| formula | space group | system | functional | remark | result |
|---|---|---|---|---|---|
| SnO2 (P42/mnm) doped on the Sn site at an atomic ratio Mo/(Mo + Sn) = 2.08% (5.7×10²⁰ cm⁻³) | - | periodic array of neutral dopants, at the undoped r2SCAN lattice, no spin-orbit coupling | TASK on r²SCAN geometries | not checked against measurements | mean energy of the majority-spin Mo d level in the conduction band (above the valence band edge) 3.06 eV; bottom of the majority-spin Mo d level in the conduction band (above the valence band edge) 3.05 eV; top of the majority-spin Mo d level in the conduction band (above the valence band edge) 3.06 eV; filling of the majority-spin Mo d level in the conduction band 0.0 %; share on Mo of the majority-spin Mo d level in the conduction band 77 % |
| thermal atomic layer deposition of TaSi2 from sequential pulses of Ta((CH3)3CN)(N(CH3)2)3 and SiH3Cl on the Si-terminated TaSi2(10-12) surface | - | doses: 10 Pa for 2 s then 100 Pa for 10 s, with 5 s purges | a mean-field microkinetic model on rev-vdW-DF2 (worse than guessing on published processes) | this model missed its lab check; growth from the precursor alone may be false; the model has no sink for the precursor's carbon, so any that stays limits growth; some by-products' volatility is assumed; saturation is unsure, as dense layers rebuild the surface; no growth of TaSi2, with solid Si3N4 favoured; that may be false, as this functional puts deposition too far uphill | net Si growth per cycle at 100 °C 0.00 atoms/nm²; net Ta growth per cycle at 100 °C 0.00 atoms/nm²; net Si growth per cycle at 200 °C 0.00 atoms/nm²; net Ta growth per cycle at 200 °C 0.00 atoms/nm²; net Si growth per cycle at 300 °C 0.0051 atoms/nm²; net Ta growth per cycle at 300 °C 0.00 atoms/nm² |
| the reaction Ru(chd)(CO)* → Ru(CO)* + chd* on Ru(0001) | - | chd: 1,3-cyclohexadiene | RPBE//rev-vdW-DF2 | close to its periodic image, so may depend on the cell's size; DFT didn't follow the whole path | activation barrier relative to the adsorbed reactant 0.84 eV |
| amorphous In-Ga oxide (In:Ga = 1:5) | - | O atom (neighbours Ga at 1.89 Å (which has 3 O), Ga at 1.93 Å (5 O), Ga at 1.94 Å (4 O); 2.62 Å from the defect) at an O vacancy holding one H (charge 0; as H on metal; the missing O was bonded to 3 Ga; nearest metals Ga at 1.8 Å, Ga at 1.9 Å, Ga at 2.2 Å, Ga at 3.3 Å and In at 3.9 Å) | LAK on r²SCAN geometries | a learned potential made the glass; the structure isn't a minimum in HSE06; this form is never the stable one in HSE06 | local s spin magnetization inside the PAW sphere 0.010 electrons; p contribution to the atom's net spin in its projector augmented-wave (PAW) sphere 0.050 electrons |
| clean Si-Co-Si trilayer-terminated CoSi2(111) | - | Hf atom (bonded to 4 N, and to 3 Co of the surface) of intact adsorbed Hf(NEtMe)4, coverage 0.91 per nm² | r²SCAN ΔSCF on r²SCAN+rVV10 geometries | not checked against measurements; less sure for a transition metal in a compound | core-level Hf 4f7/2 binding-energy shift (relative to Hf bonded to 4 N in gaseous Hf(NEtMe)4, after adding the adsorbate-free surface's work function) 1.01 eV; initial-state part of the Hf 4f7/2 shift (relative to Hf bonded to 4 N in gaseous Hf(NEtMe)4, after adding the adsorbate-free surface's work function) 3.40 eV; final-state (screening) part of the Hf 4f7/2 shift (relative to Hf bonded to 4 N in gaseous Hf(NEtMe)4, after adding the adsorbate-free surface's work function) -2.39 eV |
| non-crystalline Al2O3 with 7.2 surface OH groups per square nanometer | - | reaction AsH3 → AsH2* + H*, 1.11 nm² cell, gas at 10 Pa | transition-state theory on r²SCAN+rVV10 | this method missed its lab check on sticking probabilities; one patch of a glass that a learned potential made; the product can fall back, so it assumes a further step that takes 1 s; the slab has a lower form; with estimated vibrations | common logarithm of the net per-site reaction rate in s⁻¹ at 150 °C, competition from other reactions ignored -29.7; common logarithm of the net per-site reaction rate in s⁻¹ at 250 °C, competition from other reactions ignored -26.1; common logarithm of the net per-site reaction rate in s⁻¹ at 350 °C, competition from other reactions ignored -23.7; common logarithm of the net per-site reaction rate in s⁻¹ at 450 °C, competition from other reactions ignored -21.9 |
| gaseous SiCl2(OH) | - | name: dichloro(hydroxo)silicon | ωB97M-V//ωB97X-D3(BJ) | not checked against measurements | IE_v 8.75 eV; ionization energy (adiabatic) 7.39 eV; VEA 1.52 eV; adiabatic electron affinity 2.69 eV; negative-ion vertical detachment energy 3.65 eV |
| amorphous In-Ga-Zn-O (In:Ga:Zn = 2:2:1) | - | In atom (bonded to 5 O; 2.42 Å from the defect) at interstitial H (charge +1; as a hydroxyl; nearest metals Zn at 2.4 Å, In at 2.4 Å, Zn at 2.6 Å, Ga at 2.7 Å and Zn at 2.9 Å) | DFT-r2SCAN | such values missed their lab check, which had only other elements; a learned potential made the glass | ¹¹⁵In quadrupolar coupling constant C_Q -297 MHz; EFG asymmetry parameter η 0.21 |
| perovskite-phase SrTiO3 with La occupying 6 of the Sr sites and Al occupying 6 of the Ti sites in 8 formula units | - | one quasi-random cell, stress-free, space group Ama2, pseudocubic axes a ≤ b ≤ c | PBEsol on r²SCAN+rVV10 geometries | not checked against measurements | mean Born effective charge Z*_aa of Sr 2.56 e; average Born dynamical charge of Sr along b 2.83 e; average c-axis Born charge of strontium 2.83 e; mean Born effective charge Z*_aa of La 4.36 e; average Born dynamical charge of La along b 4.34 e; average c-axis Born charge of lanthanum 4.34 e |
| the aqueous reaction HF + H10Si5 (SMILES [SiH2]1[SiH2][SiH2][SiH2][SiH2]1) → SiH2F(SiH2SiH2SiH2SiH3) | - | undissociated molecules at 1 mol/L in pure water, no explicit solvent | ωB97M-V/SMD//B3LYP-D4 | checked against only a few measurements; the continuum hydrates HF too weakly | Gibbs free energy of reaction at 25 °C -85.5 kJ mol⁻¹; electronic reaction energy -115.8 kJ mol⁻¹ |
| 6-layer stack of H-MoTe2 in AbA BcB AbA BcB AbA BcB stacking | - | sites lettered from the bottom, anions in capitals | rev-vdW-DF2 | not checked against measurements | Δz between the facing atomic planes of layers 1 and 2 (bottom layer = 1) 3.440 Å; Δz between the facing atomic planes of layers 2 and 3 (bottom layer = 1) 3.444 Å; Δz between the facing atomic planes of layers 3 and 4 (bottom layer = 1) 3.445 Å; Δz between the facing atomic planes of layers 4 and 5 (bottom layer = 1) 3.444 Å; Δz between the facing atomic planes of layers 5 and 6 (bottom layer = 1) 3.443 Å |
| a 4-layer stack of WSe2 in AbA BcB CaC BcB stacking | - | sites lettered from the bottom, anions in capitals | rev-vdW-DF2 | not checked against measurements | VBM relative to the vacuum level above -5.079 eV; CB edge position vs. top vacuum level -3.988 eV |
| a-InGaZnO4 (cooling rate 3 K/ps) | - | O atom (neighbours Ga at 1.97 Å (which has 5 O), In at 2.14 Å (4 O), In at 2.24 Å (6 O), In at 2.42 Å (5 O); 4.18 Å from the defect) at an O vacancy holding one H (charge 0; as H on metal; the missing O was bonded to 2 In, 1 Ga and 1 Zn; nearest metals In at 1.6 Å, Ga at 2.3 Å, Zn at 2.3 Å, In at 2.4 Å and Ga at 3.4 Å) | DFT-r2SCAN | a learned potential made the glass; it may ionize in a larger cell; this form is never the stable one in HSE06 | local s spin magnetization inside the PAW sphere 0.005 electrons; p contribution to the atom's net spin in its projector augmented-wave (PAW) sphere 0.044 electrons |
| BN | F-43m | P on B's site, neutral, 1e20 defects/cm³ | HSE06 (partly with r²SCAN force constants) + T-matrix and Boltzmann transport | the same calculation in r2SCAN missed its lab check; from a small supercell, whose images affect the defect strongly | phonon thermal conductivity at 200 K 781 W/mK; phonon thermal conductivity at 400 K 322 W/mK; phonon thermal conductivity at 600 K 263 W/mK |
| free-standing (011) slab of polar orthorhombic (Pca21) Hf0.5Zr0.5O2 with 4 cation layers | - | polar axis c, Hf and Zr in alternate planes, bare | r²SCAN+rVV10 | the same calculation in HSE06 missed its lab check; it may have no barrier to the lower form; only metastable; the k-mesh can miss a band edge | ionisation potential from the bulk valence band maximum at the positively polarised face 6.26 eV; bulk-referenced ionization potential of the negatively polarized surface 6.76 eV |
| amorphous ternary oxide containing indium and zinc in a mole ratio of 1 to 5 | - | O atom (bonded to 4 Zn; 2.74 Å from the defect) at an O vacancy (charge 0; the missing O was bonded to 1 In and 4 Zn; nearest metals Zn at 1.7 Å, Zn at 1.7 Å, In at 2.3 Å, Zn at 2.3 Å and Zn at 2.4 Å) | HSE06 on r²SCAN geometries | such values missed their lab check; a learned potential made the glass; it may ionize in a larger cell | C_Q(¹⁷O) 1.90 MHz |